## amorphous HfO₂ with 6.7 OH/nm², reaction OH* + EtOH → OEt* + H2O (EtOH = ethanol), 1.19 nm² cell, gas at 10 Pa
transition-state theory on ωB97M-V//r2SCAN+rVV10 results
remark: r2SCAN+rVV10 missed its lab check on sticking probabilities; one patch of a glass that a learned potential made
Arrhenius activation energy Ea with the adsorbed state as initial state, T = 250 °C: 0.56 eV
decadic logarithm of the rate coefficient in s⁻¹ for reaction out of the adsorbed state at 250 °C: 7.6
log10 of the reverse rate constant in s⁻¹ at 250 °C: 8.8
log10 γ (γ = reaction probability per collision) at 250 °C: -0.4

## bare TiN(100) surface, reaction [C2H3O2]* + MoO2Br2 → Br* + [C2H3O2]MoO2Br* at a full inhibitor layer of acetic acid (bound by AcOH → C2H3O2* + ½ H2; 5.6 per nm²), 1.78 nm² cell, gas at 10 Pa
transition-state theory on r2SCAN+rVV10 results
remark: not checked against measurements; from a constrained structure, not a true saddle; the adsorbed precursor is ionized, so this holds only at about one per cell; the constraint may raise the top; with estimated vibrations
Arrhenius activation energy Ea with the adsorbed state as initial state, T = 400 °C: 1.23 eV
log10 A (s⁻¹), reaction from the adsorbed state, 400 °C: 11.1
decadic logarithm of the rate coefficient in s⁻¹ for reaction out of the adsorbed state at 400 °C: 1.9
log₁₀ of the forward reaction rate per surface site (s⁻¹) at 400 °C, back reaction ignored: -5.5

## amorphous SiO₂ with 4.1 OH/nm², reaction O-H* + MoO2Cl2 → O-MoO2Cl* + HCl at a full inhibitor layer of (dimethylamino)trimethylsilane (bound by SiMe3(NMe2) + H* → SiC3H9* + C2H7N; 2.8 per nm²), 1.45 nm² cell, gas at 10 Pa
transition-state theory on optB88-vdW//r2SCAN+rVV10 results
remark: not checked against measurements; one patch of a glass that a learned potential made; the slab has a lower form; with estimated vibrations
Arrhenius activation energy Ea with the adsorbed state as initial state, T = 400 °C: 1.15 eV
decadic logarithm of the rate coefficient in s⁻¹ for reaction out of the adsorbed state at 400 °C: 2.8
log10 of the reverse rate constant in s⁻¹ at 400 °C: 7.9
log10 γ (γ = reaction probability per collision) at 400 °C: -10.5

## amorphous Si3N4 with 4.3 NH2 and 4.3 NH per nm², reaction N-H* + Hf(OiPr)4 → N-Hf(OiPr)3* + iPrOH (Hf(OiPr)4 = tetraisopropoxohafnium) at a full inhibitor layer of acetic acid (bound by AcOH + NH2* → C2H3O2* + NH3; 4.3 per nm²), 1.16 nm² cell, gas at 10 Pa
transition-state theory on optB88-vdW//r2SCAN+rVV10 results
remark: not checked against measurements; crowded by its periodic images; its edge-sharing tetrahedra may be unusually reactive; one patch of a glass that a learned potential made; the slab has a lower form; with estimated vibrations
Arrhenius activation energy Ea with the adsorbed state as initial state, T = 250 °C: 1.66 eV
decadic logarithm of the rate coefficient in s⁻¹ for reaction out of the adsorbed state at 250 °C: -2.9